monoclinic Ca2Ag3F8 [C2/m]
functional: r2SCAN
calculated band gap E_g of the nonmetallic spin channel: 3.01 eV

orthorhombic Am2MoN4 [Fddd]
functional: r2SCAN
calculated band gap E_g of the nonmetallic spin channel: 2.12 eV

monoclinic K3Cd2PtO6 [C2/m]
functional: r2SCAN
calculated band gap E_g of the nonmetallic spin channel: 2.81 eV

tetragonal Eu4AsSe3 [I4/mmm]
functional: r2SCAN+rVV10
calculated band gap E_g of the nonmetallic spin channel: 1.15 eV

monoclinic Al(SeO3)2·2H2O [P21/c]
functional: r2SCAN+rVV10
calculated band gap E_g of the nonmetallic spin channel: 5.24 eV

rhombohedral MnV3Se6 [R3]
functional: r2SCAN
calculated band gap E_g of the nonmetallic spin channel: 1.03 eV

tetragonal Pu2O2Te [I4/mmm]
functional: r2SCAN
calculated band gap E_g of the nonmetallic spin channel: 2.50 eV

orthorhombic MnCr2SbO8 [Cmmm]
functional: r2SCAN+U
calculated band gap E_g of the nonmetallic spin channel: 1.89 eV

rhombohedral K4Ce3VO8 [R-3m]
functional: r2SCAN+U
calculated band gap E_g of the nonmetallic spin channel: 4.22 eV

CaTi2S4 [C2/m]
functional: r2SCAN
calculated band gap E_g of the nonmetallic spin channel: 1.40 eV

cubic NaLi4Zn3F12 [Im-3]
functional: r2SCAN
calculated band gap E_g of the nonmetallic spin channel: 5.97 eV

rhombohedral Mg2FePtO6 [R3]
functional: r2SCAN+U
calculated band gap E_g of the nonmetallic spin channel: 2.49 eV

Sr2CaSbO6 [C2/m]
functional: r2SCAN
calculated band gap E_g of the nonmetallic spin channel: 4.97 eV

rhombohedral rhenium hexachloride [R-3]
functional: r2SCAN+rVV10
calculated band gap E_g of the nonmetallic spin channel: 1.47 eV

monoclinic Rb2HgU3S8 [Cm]
functional: r2SCAN+rVV10
calculated band gap E_g of the nonmetallic spin channel: 1.65 eV

trigonal NpAm2O6 [P-3m1]
functional: r2SCAN+U
calculated band gap E_g of the nonmetallic spin channel: 3.96 eV

Na4LiCe3Se8 [R-3m]
functional: r2SCAN+rVV10
calculated band gap E_g of the nonmetallic spin channel: 1.44 eV

CuNi3Sn2S8 [Imm2]
functional: r2SCAN
calculated band gap E_g of the nonmetallic spin channel: 0.86 eV

AgPbMn2Cl8 [P-1]
functional: r2SCAN+U+rVV10
calculated band gap E_g of the nonmetallic spin channel: 3.95 eV

cubic Rh2Cm2O7 [Fd-3m]
functional: r2SCAN
calculated band gap E_g of the nonmetallic spin channel: 1.83 eV

monoclinic CaCo(PO4)2 [C2/m]
functional: r2SCAN+U
calculated band gap E_g of the nonmetallic spin channel: 1.36 eV

monoclinic NpPuN3 [C2/m]
functional: r2SCAN
calculated band gap E_g of the nonmetallic spin channel: 1.80 eV

tetragonal Sr2Mn2CmO7 [I4mm]
functional: r2SCAN+U
calculated band gap E_g of the nonmetallic spin channel: 2.81 eV

monoclinic Tl3Pu2VS6 [C2/m]
functional: r2SCAN
calculated band gap E_g of the nonmetallic spin channel: 1.77 eV